When Nb₃TeI₂Br₂Cl₃ (Cm, no. 8) is calculated with r²SCAN+rVV10, the ρ_calc is 5.06 g/cm³ and the atomisation energy per atom is 4.09 eV/atom.

When AgCuO₃ (Cc, no. 9) is calculated with r2SCAN meta-GGA, the ρ_calc is 6.55 g/cm³, the formation energy with respect to competing phases is 121 meV atom⁻¹ and the atomisation energy per atom is 3.35 eV/atom.

We ran r²SCAN+rVV10 on ZnAlSbTe (R3m, no. 160) and found that its ρ_calc is 4.94 g/cm³ and its atomisation energy per atom is 3.06 eV/atom.

When BaRh₃Ga₂ (P6/mmm, no. 191) is calculated with r2SCAN meta-GGA, the ρ_calc is 8.85 g/cm³, the formation energy with respect to competing phases is -46 meV atom⁻¹, the atomisation energy per atom is 4.67 eV/atom and the N(E_F) is 0.39 per eV per atom.

We ran r²SCAN+U on Na₄Cu₂TiSnO₈ (P1̄, no. 2) and found that its ρ_calc is 4.85 g/cm³ and its formation energy with respect to competing phases is 44 meV atom⁻¹.

We ran r2SCAN meta-GGA on YAg₂Zn₂(AsO₄)₃ (I4₁/acd, no. 142) and found that its ρ_calc is 5.88 g/cm³, its formation energy with respect to competing phases is 46 meV atom⁻¹ and its atomisation energy per atom is 4.38 eV/atom.

We ran r2SCAN meta-GGA on CdGeP₂ (Pna2₁, no. 33) and found that its ρ_calc is 4.56 g/cm³, its formation energy with respect to competing phases is -15 meV atom⁻¹ and its atomisation energy per atom is 3.10 eV/atom. Experiment gives CdGeP2 (chalcopyrite, I-42d) a density of 4.48 g/cm³.

We ran r²SCAN+rVV10 on Ir₄Bi₃Sb₂S₃ (R3, no. 146) and found that its ρ_calc is 11.90 g/cm³, its formation energy with respect to competing phases is 98 meV atom⁻¹, its atomisation energy per atom is 4.71 eV/atom and its N(E_F) is 0.43 per eV per atom.

When Be₂Mn₂Al₃Rh₅Se₁₆ (P2/m, no. 10) is calculated with r2SCAN meta-GGA, the ρ_calc is 5.86 g/cm³, the formation energy with respect to competing phases is 27 meV atom⁻¹ and the atomisation energy per atom is 4.05 eV/atom.

When TiOs₃B₈ (P6₃/mmc, no. 194) is calculated with r2SCAN meta-GGA, the ρ_calc is 10.84 g/cm³, the formation energy with respect to competing phases is 72 meV atom⁻¹, the atomisation energy per atom is 6.89 eV/atom and the N(E_F) is 0.24 per eV per atom.

When ScZrNb₄Cu₃ (P4/nmm, no. 129) is calculated with r2SCAN meta-GGA, the ρ_calc is 7.58 g/cm³, the formation energy with respect to competing phases is 52 meV atom⁻¹, the atomisation energy per atom is 5.29 eV/atom and the N(E_F) is 0.83 per eV per atom.

When MgPd (P4/mmm, no. 123) is calculated with r2SCAN meta-GGA, the ρ_calc is 6.94 g/cm³, the formation energy with respect to competing phases is -79 meV atom⁻¹, the atomisation energy per atom is 3.63 eV/atom and the N(E_F) is 0.35 per eV per atom.

We ran HSE06 hybrid DFT on La4BiO4I (P4/mmm) and found that its ρ_calc is 6.75 g/cm³ and its formation energy with respect to competing phases is 44 meV atom⁻¹.

We ran r2SCAN meta-GGA on V2CH (P-3m1) and found that its ρ_calc is 5.70 g/cm³, its formation energy with respect to competing phases is 24 meV atom⁻¹ and its N(E_F) is 0.44 per eV per atom.

We ran r²SCAN+rVV10 on InAl2BiSb2 (P3m1) and found that its ρ_calc is 5.40 g/cm³, its formation energy with respect to competing phases is 43 meV atom⁻¹ and its atomisation energy per atom is 3.17 eV/atom.

We ran r2SCAN meta-GGA on ScGaAs₂ (Pna2₁, no. 33) and found that its ρ_calc is 4.59 g/cm³ and its atomisation energy per atom is 3.87 eV/atom.

We ran r²SCAN+rVV10 on CdGa₂GeAs₄ (P222₁, no. 17) and found that its ρ_calc is 5.46 g/cm³, its formation energy with respect to competing phases is 32 meV atom⁻¹ and its atomisation energy per atom is 3.22 eV/atom.

When AgZn₂InTe₄ (I4̄2m, no. 121) is calculated with r²SCAN+rVV10, the ρ_calc is 5.85 g/cm³, the formation energy with respect to competing phases is 10 meV atom⁻¹ and the atomisation energy per atom is 2.82 eV/atom.

When Sr₂Ca₂Dy₂NiAl₂O₁₁ (C2/m, no. 12) is calculated with r2SCAN meta-GGA, the ρ_calc is 5.83 g/cm³ and the formation energy with respect to competing phases is 132 meV atom⁻¹.

When Ba₂Pd(PO₄)₂ (C2/m, no. 12) is calculated with r2SCAN meta-GGA, the ρ_calc is 4.46 g/cm³, the formation energy with respect to competing phases is 6 meV atom⁻¹ and the atomisation energy per atom is 5.54 eV/atom.

When BaCo(SO₄)₂ (R3̄, no. 148) is calculated with r²SCAN+U, the ρ_calc is 4.14 g/cm³ and the formation energy with respect to competing phases is 12 meV atom⁻¹.

We ran r²SCAN+rVV10 on PtTe₄ (P4/m, no. 83) and found that its ρ_calc is 8.35 g/cm³, its atomisation energy per atom is 3.31 eV/atom and its N(E_F) is 0.595 per eV per atom.

When HfP (P6̄m2, no. 187) is calculated with DFT (PBEsol), the ρ_calc is 9.75 g/cm³, the formation energy with respect to competing phases is 212 meV atom⁻¹ and the N(E_F) is 1.02 per eV per atom. In experiments on HfP (hexagonal, P63/mmc), the density is 9.78 g/cm³ (theoretical (X-ray) density).

When YAgCu₄O₈ (I4̄, no. 82) is calculated with r2SCAN meta-GGA, the ρ_calc is 6.34 g/cm³, the formation energy with respect to competing phases is 10 meV atom⁻¹ and the atomisation energy per atom is 4.44 eV/atom.

When VS2 (I4/m) is calculated with r2SCAN meta-GGA, the ρ_calc is 3.17 g/cm³, the atomisation energy per atom is 4.50 eV/atom and the N(E_F) is 0.409 per eV per atom.

When YNbO₄ (P2/c, no. 13) is calculated with r2SCAN meta-GGA, the ρ_calc is 5.57 g/cm³, the formation energy with respect to competing phases is -109 meV atom⁻¹ and the atomisation energy per atom is 7.11 eV/atom. Experiment gives YNbO4 (C2/c) a density of 5.52 g/cm³.

We ran r²SCAN+U on CaMn₄O₅ (I4/m, no. 87) and found that its ρ_calc is 4.91 g/cm³ and its formation energy with respect to competing phases is 11 meV atom⁻¹.

When Tl3Nb4O8 (P-6m2) is calculated with r2SCAN meta-GGA, the ρ_calc is 8.27 g/cm³, the formation energy with respect to competing phases is 115 meV atom⁻¹, the atomisation energy per atom is 5.77 eV/atom and the N(E_F) is 0.34 per eV per atom.

When high-temperature LaBO₃ is calculated with r2SCAN meta-GGA, the ρ_calc is 5.11 g/cm³, the formation energy with respect to competing phases is 16 meV atom⁻¹ and the atomisation energy per atom is 7.06 eV/atom. Experimentally, it has a density of 5.06 g/cm³ (high-temperature monoclinic, directly measured density).

When W₆O₁₅N (Cm, no. 8) is calculated with r2SCAN meta-GGA, the ρ_calc is 7.67 g/cm³, the formation energy with respect to competing phases is 31 meV atom⁻¹, the atomisation energy per atom is 6.48 eV/atom and the N(E_F) is 0.25 per eV per atom.

We ran r²SCAN+U on Mg₄VO₅ (P3̄m1, no. 164) and found that its ρ_calc is 4.01 g/cm³ and its formation energy with respect to competing phases is 6 meV atom⁻¹.

We ran r²SCAN+rVV10 on Bi₇Te (C2/m, no. 12) (no spin) and found that its ρ_calc is 9.36 g/cm³, its atomisation energy per atom is 2.53 eV/atom and its N(E_F) is 0.163 per eV per atom.